First-principles data

* AlInZnTe4 (space group I-4): r2SCAN with spin–orbit coupling SO split-off energy 0.80 eV, magnitude of the valence-band spin splitting 0.00 meV, linear spin-splitting coefficient for holes 0.17 eV Å, spin splitting of the conduction band 0.00 meV, coefficient α of the linear-in-k spin splitting in the conduction band 0.21 eV Å
* Na3Y2ScTe6 (space group C2/m): r2SCAN with spin–orbit coupling SO split-off energy 0.90 eV, magnitude of the valence-band spin splitting 0.00 meV, linear spin-splitting coefficient for holes 0.00 eV Å, spin splitting of the conduction band 0.00 meV, coefficient α of the linear-in-k spin splitting in the conduction band 0.00 eV Å
* ScLiSe2 (space group R-3m): r2SCAN with spin–orbit coupling SO split-off energy 0.43 eV, magnitude of the valence-band spin splitting 0.00 meV, linear spin-splitting coefficient for holes 0.00 eV Å, spin splitting of the conduction band 0.00 meV, coefficient α of the linear-in-k spin splitting in the conduction band 0.00 eV Å
* half-Heusler PbPdZr (space group F-43m): r2SCAN with spin–orbit coupling SO split-off energy 0.18 eV, magnitude of the valence-band spin splitting 0.00 meV, spin splitting of the conduction band 32 meV, coefficient α of the linear-in-k spin splitting in the conduction band 0.60 eV Å
* Ag3PSe4 (space group P-43n): r2SCAN with spin–orbit coupling SO split-off energy 0.15 eV, magnitude of the valence-band spin splitting 0.00 meV, spin splitting of the conduction band 0.00 meV
* MgZnSnSe4 (space group I-4): r2SCAN with spin–orbit coupling SO split-off energy 0.36 eV, magnitude of the valence-band spin splitting 0.00 meV, spin splitting of the conduction band 0.00 meV, coefficient α of the linear-in-k spin splitting in the conduction band 0.07 eV Å
* Zn4OS3 (space group P-43m): r2SCAN with spin–orbit coupling SO split-off energy 0.040 eV, magnitude of the valence-band spin splitting 0.00 meV, spin splitting of the conduction band 0.00 meV
* ScYS2Br2 (space group Pmm2): r2SCAN with spin–orbit coupling SO split-off energy 0.19 eV, magnitude of the valence-band spin splitting 0.00 meV, spin splitting of the conduction band 7 meV
* SrAcAsSe (space group R3m): r2SCAN with spin–orbit coupling SO split-off energy 0.32 eV, magnitude of the valence-band spin splitting 0.00 meV, spin splitting of the conduction band 4 meV, coefficient α of the linear-in-k spin splitting in the conduction band 0.26 eV Å
* Li4NaCl5 (space group C2/m): r2SCAN with spin–orbit coupling SO split-off energy 0.13 eV, magnitude of the valence-band spin splitting 0.00 meV, linear spin-splitting coefficient for holes 0.00 eV Å, spin splitting of the conduction band 0.00 meV, coefficient α of the linear-in-k spin splitting in the conduction band 0.00 eV Å
* ZnSrAsH (space group P4/nmm): r2SCAN with spin–orbit coupling SO split-off energy 0.26 eV, magnitude of the valence-band spin splitting 0.00 meV, linear spin-splitting coefficient for holes 0.00 eV Å, spin splitting of the conduction band 0.00 meV, coefficient α of the linear-in-k spin splitting in the conduction band 0.00 eV Å
* ZnMgSeS (space group P3m1): r2SCAN with spin–orbit coupling SO split-off energy 0.29 eV, magnitude of the valence-band spin splitting 0.00 meV, spin splitting of the conduction band 0.00 meV, coefficient α of the linear-in-k spin splitting in the conduction band 0.07 eV Å
* Be4Te3Se (space group P-4m2): r2SCAN with spin–orbit coupling SO split-off energy 0.84 eV, magnitude of the valence-band spin splitting 0.00 meV, spin splitting of the conduction band 0.00 meV
* antiperovskite Mg3AsN (space group Pm-3m): r2SCAN with spin–orbit coupling SO split-off energy 0.20 eV, magnitude of the valence-band spin splitting 0.00 meV, linear spin-splitting coefficient for holes 0.00 eV Å, spin splitting of the conduction band 0.00 meV, coefficient α of the linear-in-k spin splitting in the conduction band 0.00 eV Å
* Hg2AgAcF8 (space group I-4m2): r2SCAN with spin–orbit coupling SO split-off energy 0.20 eV, magnitude of the valence-band spin splitting 4 meV, spin splitting of the conduction band 0.00 meV
* Ca3Se2S (space group P-3m1): r2SCAN with spin–orbit coupling SO split-off energy 0.33 eV, magnitude of the valence-band spin splitting 0.00 meV, linear spin-splitting coefficient for holes 0.00 eV Å, spin splitting of the conduction band 0.00 meV, coefficient α of the linear-in-k spin splitting in the conduction band 0.00 eV Å
* YBaF5 (space group P4/mmm): r2SCAN with spin–orbit coupling SO split-off energy 0.15 eV, magnitude of the valence-band spin splitting 0.00 meV, linear spin-splitting coefficient for holes 0.00 eV Å, spin splitting of the conduction band 0.00 meV, coefficient α of the linear-in-k spin splitting in the conduction band 0.00 eV Å
* Sn2ZnBeAs4 (space group I-4): r2SCAN with spin–orbit coupling SO split-off energy 0.32 eV, magnitude of the valence-band spin splitting 0.00 meV, linear spin-splitting coefficient for holes 0.13 eV Å, spin splitting of the conduction band 0.00 meV, coefficient α of the linear-in-k spin splitting in the conduction band 0.16 eV Å
* ZrScAgSe4 (space group Imma): r2SCAN with spin–orbit coupling SO split-off energy 0.31 eV, magnitude of the valence-band spin splitting 0.00 meV, linear spin-splitting coefficient for holes 0.00 eV Å, spin splitting of the conduction band 0.00 meV, coefficient α of the linear-in-k spin splitting in the conduction band 0.00 eV Å
* half-Heusler PbPtZr: r2SCAN with spin–orbit coupling SO split-off energy 0.61 eV, magnitude of the valence-band spin splitting 0.00 meV, spin splitting of the conduction band 100 meV, coefficient α of the linear-in-k spin splitting in the conduction band 0.70 eV Å
* Na3LaSc2Se6 (space group C2/m): r2SCAN with spin–orbit coupling SO split-off energy 0.39 eV, magnitude of the valence-band spin splitting 0.00 meV, linear spin-splitting coefficient for holes 0.00 eV Å, spin splitting of the conduction band 0.00 meV, coefficient α of the linear-in-k spin splitting in the conduction band 0.00 eV Å
* SnScCuSe3 (space group P21/m): r2SCAN with spin–orbit coupling SO split-off energy 0.13 eV, magnitude of the valence-band spin splitting 0.00 meV, linear spin-splitting coefficient for holes 0.00 eV Å, spin splitting of the conduction band 0.00 meV, coefficient α of the linear-in-k spin splitting in the conduction band 0.00 eV Å
* GaInZnSe2S2 (space group C2): r2SCAN with spin–orbit coupling SO split-off energy 0.24 eV, magnitude of the valence-band spin splitting 0.00 meV, linear spin-splitting coefficient for holes 0.18 eV Å, spin splitting of the conduction band 0.00 meV, coefficient α of the linear-in-k spin splitting in the conduction band 0.15 eV Å
* BeSiAsP (space group I212121): r2SCAN with spin–orbit coupling SO split-off energy 0.19 eV, magnitude of the valence-band spin splitting 0.00 meV, spin splitting of the conduction band 0.00 meV